{"formula": "Al adatom on substrate-free graphene with a 5/7-ring tilt grain boundary of misorientation 21.8°", "xc": "RPBE on r2SCAN+rVV10 geometries", "remark": "the same calculation in r2SCAN+rVV10 missed its lab check", "binding energy (at its deepest site, against the free atom, positive if bound) [eV]": 1.39, "energy relative to the free atom (at the transition state for passing through) [eV]": 3.76, "energy relative to an adatom on the pristine sheet (at its deepest site) [eV]": -0.74, "energy relative to an adatom on the pristine sheet (at the transition state for passing through) [eV]": 4.41}
{"formula": "4-atom Ni cluster on the bare TiN(100) surface", "case": "energetically preferred 3D or upright adsorption geometry", "xc": "r2SCAN+rVV10", "shortest Ni-Ni distance within the cluster [Å]": 2.25, "shortest distance to a surface N atom [Å]": 1.80, "net Bader charge on the cluster [e]": -0.47, "net Hirshfeld spin moment on the cluster [μB]": 0.9, "adhesion energy against the free cluster frozen in this shape (positive if bound) [eV]": 6.94}
{"formula": "diamond cubic Si", "sg": "Fd-3m", "case": "B on Si's site next to interstitial Mn, charge 0, spin 2, about Cs symmetry, nucleus: B with 4 Si at 2.08 to 2.15 Å and 1 Mn at 2.25 Å, part of the defect, 2.25 Å from the atom with the most spin", "xc": "DFT-HSE06", "remark": "in a test radical the isotropic part was over 25% off the all-electron value", "principal ¹¹B hyperfine value (smallest in size) [MHz]": -3.91, "principal ¹¹B hyperfine value (middle in size) [MHz]": -6.68, "principal ¹¹B hyperfine value (largest in size) [MHz]": -7.02, "core-polarization part of the isotropic ¹¹B hyperfine coupling [MHz]": -1.06}
{"formula": "gaseous AlMe3(CO)", "xc": "PBE0-D3(BJ)", "shortest Al-C distance (centre to ligand) [Å]": 1.973, "longest Al-C distance (centre to ligand) [Å]": 2.212, "intrinsic atomic orbital charge on the central Al [e]": 0.98, "Bader charge on the central Al [e]": 2.33}
{"formula": "bare amorphous InGaZnO4 substrate", "case": "O atom (bonded to C, and to Zn of the surface) of intact adsorbed CO2, at a coverage of 0.86/nm²", "xc": "PBEsol ΔSCF on r2SCAN+rVV10 geometries", "remark": "its lab check passed, but had no case like this; one small patch, and a learned potential made the glass; a bond of the surface opens", "core-level O 1s binding energy (from the vacuum level of the adsorbate-free surface, calibrated to one measured line) [eV]": 537.90, "core-level O 1s binding-energy shift (relative to the substrate's own line) [eV]": 1.81}
{"formula": "O at the Σ5 (210)[001] symmetric tilt grain boundary in bcc W", "case": "one solute atom per 0.90 nm²", "xc": "DFT-PBEsol", "remark": "only its sign in r2SCAN was checked against measurements", "Rice-Wang change in the work of separation per solute atom (negative if embrittling) (solute at its most stable site on either fracture surface) [eV]": -2.28}
{"formula": "S/Cu(100) (fcc) with one S adatom per cell", "case": "surface unit cell of area 102 Å²", "xc": "LAK + Boltzmann transport", "remark": "the same calculation in r2SCAN missed its lab check", "diffuseness 1 - p of electron scattering (share of drift momentum lost, 0 if specular)": 0.386, "added resistivity times thickness per surface of a thick film [μΩ cm nm]": 4.40, "diffuse-scattering cross-section per defect [Å²]": 38.7, "rise in resistivity times thickness over the clean surface's, scaled to one defect per nm² [μΩ cm nm]": 4.42}
{"formula": "restructured a-SiO2 terminated by free OH after adsorption of 4.1 HCl molecules per nm²", "case": "reaction HCl(g) → HCl(surface, split or whole), 1.45 nm² supercell", "xc": "RPBE//r2SCAN+rVV10", "remark": "not checked against measurements; a rebuilt layer, which a real surface needn't reach; its edge-sharing tetrahedra may be unusually reactive; one patch of a glass that a learned potential made", "mean reaction energy (from zero up to this coverage) [eV]": -0.60, "mean reaction energy (from 2.8 per nm² up to this coverage) [eV]": -0.45}
{"formula": "hydroxylated α-Al2O3(0001) (15.3 bridging OH/nm²)", "case": "In atom (bonded to 3 C, and to O of the surface) of intact adsorbed InEt3, at a coverage of 0.73/nm²", "xc": "HSE06 ΔSCF on r2SCAN+rVV10 geometries", "remark": "not checked against measurements", "core-level In 3d5/2 binding-energy shift (relative to In bonded to 3 C in gaseous InEt3) [eV]": -1.94}
{"formula": "the aqueous cleavage of the Al-O bond of Al(OH)2(H2O)-OSi(OH)3 (a cluster model of a silicate of Al) by HF2⁻", "case": "3 further explicit waters, etchant at 1 mol/L, a path on which the metal first binds the new group", "xc": "ωB97M-V/SMD//B3LYP-D4", "remark": "this method missed its lab check; includes the metal's uptake of water; the metal may hold too few waters; forms with a further bridge, which can be much lower, were left out", "Gibbs energy of the reactant complex relative to the separated reactants (25 °C) [kJ/mol]": -10.3, "Gibbs energy of the first transition state relative to the separated reactants (Al-F forms and H transfer, 25 °C) [kJ/mol]": 2.8, "Gibbs energy of the first intermediate relative to the separated reactants (with the bond whole and a new group other than water on the metal, 25 °C) [kJ/mol]": -48.3, "Gibbs energy of the second transition state relative to the separated reactants (Al-F forms, 25 °C) [kJ/mol]": -25.4, "Gibbs energy of the second intermediate relative to the separated reactants (with the bond whole and a new group other than water on the metal, 25 °C) [kJ/mol]": -85.0, "Gibbs energy of the third transition state relative to the separated reactants (3 H transfers, 25 °C) [kJ/mol]": -25.4}
{"formula": "As in place of N at the 180° domain wall on (21-30) in wurtzite AlN", "case": "an IDB* with a kink every 2½ cells, whose step moves those kinks, charge 0, one defect per 82 Å² of wall", "xc": "LDA on r2SCAN+rVV10 geometries", "remark": "not checked against measurements", "size of its energy difference between the two domains [eV]": 0.000}
{"formula": "C", "sg": "Fd-3m", "case": "O on C's site, charge +1, 1 unpaired electron", "xc": "DFT-r2SCAN", "displacement of O from the lattice site [Å]": 0.25}
{"formula": "monoclinic Ga2O3", "case": "gallium vacancy defect, gallium site having 4 oxygen neighbours, mean distance 1.84 Å, excess of spin-up over spin-down worth 1 μB at charge -2 and 0 μB at charge -3, charge -3 relaxed to a metastable form", "xc": "DFT-r2SCAN", "remark": "one charge is never the lowest (negative U); the host also self-traps holes; from an extrapolated curve; such barriers missed their lab check, and real ones can be far lower", "classical capture barrier from the configuration-coordinate curves (hole capture at charge -3) [eV]": 0.24}
{"formula": "aqueous half-reaction [Fe(OH)3(H2O)3] + H⁺ + e⁻ ⇌ [Fe(OH)2(H2O)4]", "xc": "ωB97M-V/SMD//B3LYP-D4 with 12 explicit outer waters", "remark": "the method's mean absolute error on like measurements is 0.19 V", "standard reduction potential vs SHE [V]": 0.74}
{"formula": "GaN", "case": "substitutional germanium on the nitrogen site, M_tot = 1 μ_B at q = 0, M_tot = 0 μ_B at q = -1", "xc": "DFT-HSE06", "transition level above valence band (0/-1) [eV]": 1.85, "transition level below conduction band (0/-1) [eV]": 1.36}
{"formula": "amorphous In-Ga-Zn oxide (In:Ga:Zn = 1:4:1)", "case": "Zn atom (bonded to 5 O at 1.97 to 2.12 Å), defect-free, quenched sample 2", "xc": "LAK on r2SCAN geometries", "remark": "such values missed their lab check; a learned potential made the glass", "quadrupole coupling C_Q of ⁶⁷Zn [MHz]": 14.9}
{"formula": "Sr3Sn2O7", "sg": "Cmc2_1, No. 36", "xc": "r2SCAN+rVV10 with PBEsol's Born charges and ε∞", "remark": "not checked against measurements", "static permittivity (at 0 K)": 15.8}
{"formula": "amorphous In-Ga oxide (In:Ga = 1:1)", "case": "O atom (bonded to 4 In at 2.12 to 2.30 Å), defect-free, quenched sample 3", "xc": "DFT-r2SCAN", "remark": "such values missed their lab check; a learned potential made the glass", "quadrupole coupling C_Q of ¹⁷O [MHz]": 1.55, "field-gradient asymmetry η": 0.58}
{"formula": "m-HfO2", "case": "defect pair of the hydrogen interstitial and the nitrogen interstitial, charge +2, C1 symmetry, atom: the defect's N, with 1 H, 2 O and 3 Hf as neighbours", "xc": "DFT-r2SCAN", "remark": "the structure may be metastable in r2SCAN", "single-atom (Einstein) wavenumber (stiffest axis, with all other atoms held) [cm-1]": 1023, "single-atom (Einstein) wavenumber (middle axis, with all other atoms held) [cm-1]": 746, "single-atom (Einstein) wavenumber (softest axis, with all other atoms held) [cm-1]": 687}
{"formula": "bare Ru(0001) surface", "case": "recoil ejection of Ru from the surface, kick along the outward normal to the Ru atom, which has 9 Ru-Ru bonds to the surface and is outermost, 0.76 nm² cell at 0 K", "xc": "r2SCAN molecular dynamics", "remark": "this method missed its lab check on differences between elements' cohesive energies", "threshold recoil energy [eV]": 8.29, "ratio of the threshold recoil energy to the frozen-atom removal energy": 1.03}
{"formula": "gas-phase reaction cyclo[CH(SiI3)CHCHCHCH] → cyclo[CH(SiI2)CHCHCHCH] + I", "xc": "rev-vdW-DF2//PBE0-D3(BJ)", "remark": "not checked against measurements", "reaction enthalpy at 298 K [kJ/mol]": 271.8}
{"formula": "isolated neutral Ar–Re atom pair", "case": "projectile: Ar, target: Re at rest, energy: lab frame, scattering: classical, potential: repulsive part, state: lowest found", "xc": "scalar-relativistic r2SCAN", "remark": "not checked against measurements", "nuclear stopping cross section (at 121 eV) [eV Å²]": 150, "nuclear stopping cross section (at 364 eV) [eV Å²]": 278, "nuclear stopping cross section (at 1215 eV) [eV Å²]": 502, "nuclear stopping cross section (at 3644 eV) [eV Å²]": 777}
{"formula": "one Ag atom on a free-standing graphene monolayer with a divacancy and 4 substitutional N at its rim", "case": "at the transition state for crossing the sheet", "xc": "r2SCAN+rVV10", "distance from the sheet's mid-plane [Å]": 0.92, "Bader charge of Ag [e]": 0.76, "Hirshfeld moment of Ag [μB]": 0.20, "net spin moment [μB]": 1, "shortest Ag-N distance [Å]": 2.12, "deformation energy of the sheet [eV]": 0.55}
{"formula": "YAG (Y3Al5O12)", "sg": "Ia-3d, No. 230", "case": "substitutional boron on the aluminum site, 24d site, 4 oxygen neighbours, average distance 1.77 Å, growth conditions that minimize the formation energy, with boron at -5.15 eV and aluminum at -6.62 eV relative to the pure elements", "xc": "r2SCAN with HSE06 band edges", "remark": "not checked against measurements", "formation energy with Fermi level at valence band top (charge +2) [eV]": -0.53, "formation energy with Fermi level at valence band top (charge 0) [eV]": 0.99, "formation energy with Fermi level at valence band top (charge -2) [eV]": 14.47, "formation energy with Fermi level in mid gap [eV]": 0.99}
{"formula": "rhombohedral YOF", "sg": "R-3m, No. 166", "case": "substitutional gadolinium on the yttrium site", "xc": "DFT-r2SCAN", "remark": "this charge state isn't settled; may be far off, from a poor partition", "Bader charge of the Gd atom (defect charge +2) [e]": 2.27}
{"formula": "single Mo adatom on bare CoSi2(111), ending in a Si-Co-Si trilayer", "xc": "r2SCAN+rVV10", "distance to the nearest Si atom (at its lowest site) [Å]": 2.39, "height above the clean surface's outermost atom (at its lowest site) [Å]": 0.79, "Bader charge (at its lowest site) [e]": 0.37, "magnitude of its Hirshfeld spin moment (at its lowest site) [μB]": 0.00}
{"formula": "wurtzite AlN with La on 25% of the cation sites, with the dopants filling whole columns along c", "case": "stress-free, Al36La12N48 cell", "xc": "r2SCAN+rVV10", "remark": "this method missed its lab check", "electromechanical coupling kt² [%]": 1.5}
{"formula": "oxygen vacancy defect in an amorphous HfO2 capacitor with top and bottom Ru(0001) electrodes", "case": "in amorphous HfO2, 7.5 Å from the outermost electrode layer at interface 1, site with 3 Hf nearest neighbours, areal density 10.5×10¹³ cm⁻²", "xc": "DFT-HSE06", "remark": "one site in one model; the defect moves or rebonds away from this site; run without spin", "charge state at the electrode's Fermi level [e]": 2, "number of Bader electrons that the electrode gains from the defect": 0.75, "shortest distance across the vacancy, Hf-Hf [Å]": 3.61}
{"formula": "atomic H adsorbed on bare Si0.5Ge0.5(100), with buckled dimers (p(2×2))", "case": "coverage 0.82 per nm²", "xc": "r2SCAN+rVV10", "remark": "this method missed its lab check; one random arrangement of the alloy", "adsorption energy (negative if bound) [eV]": -3.10, "adsorption energy (against half a free H2 molecule) [eV]": -0.77}
{"formula": "amorphous SiC:H dielectric whose H atomic fraction is 42% (represented by Si40C44H60)", "case": "reaction Si-H + H2O → Si-OH + H2 of one molecule with one Si-H bond, at one Si–H bond of length 1.49 Å chosen for an energetically low product, with nearest neighbours 1 H and 3 C for the attacked atom and 1 Si for the leaving atom", "xc": "transition-state theory on r2SCAN+rVV10", "remark": "not checked against measurements; the glass is a bond-switching model; no tunnelling or back reaction", "log10 of the prefactor in s⁻¹ (including the zero-point term, 900 °C)": 12.5}
{"formula": "PtBr(CO)2 + Br⁺ + 2e⁻ channel in the electron ionization of gas-phase PtBr2(CO)2", "xc": "ωB97M-V//ωB97X-D3(BJ)", "remark": "not checked against measurements", "thermochemical threshold energy at 0 K [eV]": 14.46}
{"formula": "gas-phase dissociative electron attachment e⁻ + Al(Me-amd) → Al⁻ + Me-amd", "case": "Me-amd: N,N'-dimethylacetamidinato", "xc": "B2GP-PLYP-D3(BJ)//ωB97X-D3(BJ)", "remark": "not checked against measurements", "thermochemical threshold energy at 0 K [eV]": 4.15}